{"formula": "C₁₈H₁₀Cl₂N₂O", "sg": "P1̄", "xc": "r2SCAN+SOC", "energy separation of the spin-split valence bands [meV]": 0.00, "valence-band spin-splitting constant [eV Å]": 0.00, "conduction-electron spin splitting [meV]": 0.00, "spin-splitting strength α in the conduction band [eV Å]": 0.00}
{"formula": "Zr2Pd2AlBi", "sg": "I-42d", "xc": "r2SCAN+SOC", "energy separation of the spin-split valence bands [meV]": 0.00, "valence-band spin-splitting constant [eV Å]": 0.06, "conduction-electron spin splitting [meV]": 15, "spin-splitting strength α in the conduction band [eV Å]": 0.35}
{"formula": "Ce1 I1 La1 N2", "sg": "P2₁/m", "xc": "r2SCAN+SOC", "energy separation of the spin-split valence bands [meV]": 0.00, "valence-band spin-splitting constant [eV Å]": 0.00, "conduction-electron spin splitting [meV]": 0.00, "spin-splitting strength α in the conduction band [eV Å]": 0.00}
{"formula": "Y3Si3O10F", "sg": "P21/c", "xc": "r2SCAN+SOC", "energy separation of the spin-split valence bands [meV]": 0.00, "valence-band spin-splitting constant [eV Å]": 0.00, "conduction-electron spin splitting [meV]": 0.00, "spin-splitting strength α in the conduction band [eV Å]": 0.00}
{"formula": "K3BiTe3", "sg": "P213", "xc": "r2SCAN+SOC", "energy separation of the spin-split valence bands [meV]": 0.00, "conduction-electron spin splitting [meV]": 0.00, "spin-splitting strength α in the conduction band [eV Å]": 0.09}
{"formula": "Br8 In2 Na1 Tl1", "sg": "R32", "xc": "r2SCAN+SOC", "energy separation of the spin-split valence bands [meV]": 80, "valence-band spin-splitting constant [eV Å]": 0.36, "conduction-electron spin splitting [meV]": 0.00, "spin-splitting strength α in the conduction band [eV Å]": 0.06}
{"formula": "F8 Li1 Lu2 Na1", "sg": "Cmcm", "xc": "r2SCAN+SOC", "energy separation of the spin-split valence bands [meV]": 0.00, "valence-band spin-splitting constant [eV Å]": 0.00, "conduction-electron spin splitting [meV]": 0.00, "spin-splitting strength α in the conduction band [eV Å]": 0.00}
{"formula": "Ba2YGaO5", "sg": "P21/c", "xc": "r2SCAN+SOC", "energy separation of the spin-split valence bands [meV]": 0.00, "valence-band spin-splitting constant [eV Å]": 0.00, "conduction-electron spin splitting [meV]": 0.00, "spin-splitting strength α in the conduction band [eV Å]": 0.00}
{"formula": "Al2 O7 Sb2 Sr1", "sg": "R32", "xc": "r2SCAN+SOC", "energy separation of the spin-split valence bands [meV]": 0.00, "conduction-electron spin splitting [meV]": 6}
{"formula": "Cl2 Cs2 I2 Sr1", "sg": "I4/mmm", "xc": "r2SCAN+SOC", "energy separation of the spin-split valence bands [meV]": 0.00, "valence-band spin-splitting constant [eV Å]": 0.00, "conduction-electron spin splitting [meV]": 0.00, "spin-splitting strength α in the conduction band [eV Å]": 0.00}
{"formula": "Cd1 Cl4 Ga1", "sg": "P1̄", "xc": "r2SCAN+SOC", "energy separation of the spin-split valence bands [meV]": 0.00, "valence-band spin-splitting constant [eV Å]": 0.00, "conduction-electron spin splitting [meV]": 0.00, "spin-splitting strength α in the conduction band [eV Å]": 0.00}
{"formula": "Ac1 Ba1 Ce1 N3", "sg": "P2₁/m", "xc": "r2SCAN+SOC", "energy separation of the spin-split valence bands [meV]": 0.00, "valence-band spin-splitting constant [eV Å]": 0.00, "conduction-electron spin splitting [meV]": 0.00, "spin-splitting strength α in the conduction band [eV Å]": 0.00}
{"formula": "sodium plumbate (Na₂PbO₃)", "sg": "C2/m", "xc": "r2SCAN+SOC", "energy separation of the spin-split valence bands [meV]": 0.00, "valence-band spin-splitting constant [eV Å]": 0.00, "conduction-electron spin splitting [meV]": 0.00, "spin-splitting strength α in the conduction band [eV Å]": 0.00}
{"formula": "Br4 I2 Rb2 Se1", "sg": "I4/m", "xc": "r2SCAN+SOC", "energy separation of the spin-split valence bands [meV]": 0.00, "valence-band spin-splitting constant [eV Å]": 0.00, "conduction-electron spin splitting [meV]": 0.00, "spin-splitting strength α in the conduction band [eV Å]": 0.00}
{"formula": "Br6 Ca1 Li2 Pb1", "sg": "R3", "xc": "r2SCAN+SOC", "energy separation of the spin-split valence bands [meV]": 94, "conduction-electron spin splitting [meV]": 95, "spin-splitting strength α in the conduction band [eV Å]": 0.43}
{"formula": "Ba1 O4 Rb2 Zn2", "sg": "C2/m", "xc": "r2SCAN+SOC", "energy separation of the spin-split valence bands [meV]": 0.00, "valence-band spin-splitting constant [eV Å]": 0.00, "conduction-electron spin splitting [meV]": 0.00, "spin-splitting strength α in the conduction band [eV Å]": 0.00}
{"formula": "C₁₅H₈BrCl₂FO", "sg": "Pc", "xc": "r2SCAN+SOC", "energy separation of the spin-split valence bands [meV]": 2, "conduction-electron spin splitting [meV]": 1}
{"formula": "Ca1 Ge2 O6 Zn1", "sg": "C2/c", "xc": "r2SCAN+SOC", "energy separation of the spin-split valence bands [meV]": 0.00, "valence-band spin-splitting constant [eV Å]": 0.00, "conduction-electron spin splitting [meV]": 0.00, "spin-splitting strength α in the conduction band [eV Å]": 0.00}
{"formula": "Na2CdThS4", "sg": "P2/m", "xc": "r2SCAN+SOC", "energy separation of the spin-split valence bands [meV]": 0.00, "valence-band spin-splitting constant [eV Å]": 0.00, "conduction-electron spin splitting [meV]": 0.00, "spin-splitting strength α in the conduction band [eV Å]": 0.00}
{"formula": "Ir1 O4 Rb1", "sg": "C2/c", "xc": "r2SCAN+SOC", "energy separation of the spin-split valence bands [meV]": 0.00, "valence-band spin-splitting constant [eV Å]": 0.00, "conduction-electron spin splitting [meV]": 0.00, "spin-splitting strength α in the conduction band [eV Å]": 0.00}
{"formula": "Al1 Na3 Sb2", "sg": "Ibam", "xc": "r2SCAN+SOC", "energy separation of the spin-split valence bands [meV]": 0.00, "valence-band spin-splitting constant [eV Å]": 0.00, "conduction-electron spin splitting [meV]": 0.00, "spin-splitting strength α in the conduction band [eV Å]": 0.00}
{"formula": "Ag1 S4 Sc1 Sn1", "sg": "Imma", "xc": "r2SCAN+SOC", "energy separation of the spin-split valence bands [meV]": 0.00, "valence-band spin-splitting constant [eV Å]": 0.00, "conduction-electron spin splitting [meV]": 0.00, "spin-splitting strength α in the conduction band [eV Å]": 0.00}
{"formula": "K4 La3 S8 Tl1", "sg": "R3̄m", "xc": "r2SCAN+SOC", "energy separation of the spin-split valence bands [meV]": 0.00, "valence-band spin-splitting constant [eV Å]": 0.00, "conduction-electron spin splitting [meV]": 0.00, "spin-splitting strength α in the conduction band [eV Å]": 0.00}
{"formula": "C₁₀H₂₁Br₂N₃", "sg": "P2₁", "xc": "r2SCAN+SOC", "energy separation of the spin-split valence bands [meV]": 18, "conduction-electron spin splitting [meV]": 0.00}